A Zn atom (bonded to 4 O at 1.93 to 2.35 Å) in amorphous In-Ga-Zn oxide (In:Ga:Zn = 1:2:1) (defect-free, quenched sample 1) was studied in HSE06 on r2SCAN geometries (remark: such values missed their lab check; a learned potential made the glass), where its ⁶⁷Zn C_Q equals 38.5 MHz. An O atom (bonded to 2 Ga and 1 Zn at 1.89 to 1.96 Å) in low-density amorphous structure of InGaZnO<sub>4</sub> at 4.75 grams per cubic centimetre (no defects, quench #5) was studied in HSE06 on r2SCAN geometries (remark: such values missed their lab check; a learned potential made the glass), where its ¹⁷O C_Q equals 3.37 MHz. Within r²SCAN, near-interface O vacancy in Al<sub>2</sub>O<sub>3</sub>/Si(001) (defect 6.7 Å deep in amorphous Al<sub>2</sub>O<sub>3</sub> from its interface (no. 1) with the top surface of (001)-oriented Si, at a site bound to 3 Al) (remark: one site in one model; a metastable level in HSE06; includes a wider rearrangement of the stack; not converged with the cell's size; the same calculation in HSE06 missed its lab check) is found to have a Fermi energy relative to the Si VBM at which charge states +1 and 0 are equally stable of 0.33 eV. Within HSE, polar orthorhombic HfO<sub>2</sub> (space group 29) with cation-site Lu at 6.25% and compensating O vacancies on 1.56% of the O sublattice (stress-free, Hf<sub>30</sub>Lu<sub>2</sub>O<sub>63</sub> SQS supercell, one configuration) (remark: not checked against measurements) is found to have a Hill-averaged bulk modulus of 214 GPa and a Hill shear modulus, G<sub>H</sub> of 110 GPa. An O atom (bonded to 4 In at 2.14 to 2.45 Å) in amorphous In-Ga oxide (In:Ga = 2:1) (defect-free, quenched sample 1) was studied in LAK on r2SCAN geometries (remark: such values missed their lab check; a learned potential made the glass), where its ¹⁷O C_Q equals -2.03 MHz. The band of the symmetric Mo-O stretch of O bonded to three Mo (mixed with the motion of the slab's own bonds; 8 modes per cell) on Mo(110), with half a layer of O in threefold hollows (2×1) (simulation cell of 1.1 nm²) was studied in rev-vdW-DF2, where its average bond length for the stretching mode equals 2.052 Å. Within HSE06 on r2SCAN geometries, an O atom (bonded to 4 In; 3.72 Å from the defect) at interstitial H (charge +1; as a hydroxyl; nearest metals In at 2.6 Å, In at 2.7 Å, In at 2.7 Å, In at 2.8 Å and In at 3.0 Å) in amorphous In-Zn-O with In:Zn = 5:1 (remark: such values missed their lab check; a learned potential made the glass) is found to have a ¹⁷O C_Q of -1.34 MHz. Within r2SCAN+rVV10, a surface N atom (bonded to 3 Al, and to Al of the adsorbate; level with the adsorbate-free surface's top heavy atom; one of 2 alike) beside reacted AlMe3 (split into C2H6Al (on Al and N) and CH3 (on Al)) on clean AlN(10-10) surface (adsorption density 1.08 nm⁻²) (remark: other products may be lower) is found to have a minimum bond distance r<sub>min</sub>(N–Al) of 1.85 Å, a longest N–Al bond of 1.89 Å and a surface–adsorbate N–Al bond length of 1.92 Å. Within HSE, the H-decorated Ge dangling-bond defect (two Ge-Ge back bonds, one Ge-O back bond) close to the Ge(001)-SiO<sub>2</sub> interface (0.6 angstroms inside the germanium from interface 1) (remark: one site in one model) is found to have an integrated spin density in charge state 0 of 0.00 Bohr magnetons. Within HSE06 ΔSCF on r2SCAN+rVV10 geometries, a C atom (bonded to 3 H and N; one of 6 alike) of intact adsorbed HfCp(NMe2)3 on dried amorphous SiO<sub>2</sub> surface with strained, exposed Si and a free OH density of 1.4 nm⁻² (adsorption density 0.69 nm⁻²) (remark: not checked against measurements; one small patch, and a learned potential made the glass; the surface is metastable, as it has a lower form; partly dissociated, with a bond stretched by over 18%) is found to have a XPS C 1s chemical shift referenced to C bonded to 3 H and one N in gaseous tris(dimethylamido)cyclopentadienylhafnium of 0.89 eV. the 180° domain wall parallel to (11-20) in ZnS (wurtzite, P6_3mc) (inversion domain boundary of armchair type, -2% equibiaxial strain ⊥ c) was studied in r2SCAN+rVV10 (remark: not checked against measurements; small changes of the gap are unreliable), where its computed band-gap energy (of a single domain, on the supercell's k-mesh) equals 2.8 eV, its computed band-gap energy (with the walls, on the supercell's k-mesh) equals 2.8 eV, its valence band maximum referenced to the monodomain VBM equals 0.01 eV and its conduction band edge relative to a single domain's equals 0.06 eV. Within r2SCAN+rVV10, polar orthorhombic ZrO<sub>2</sub> (space group 29) with cation-site Sr at 6.25% and compensating O vacancies on 3.12% of the O sublattice ((111) film, in-plane biaxial strain 0%, a single quasi-random Zr<sub>30</sub>Sr<sub>2</sub>O<sub>62</sub> configuration) is found to have an effective number of nearest neighbors of Sr of 6.2, a mean Sr bond length of 2.456 Å, an effective number of nearest neighbors of Zr of 6.5, a mean Zr bond length of 2.139 Å, an effective number of nearest neighbors of O of 3.3 and a mean O bond length of 2.142 Å.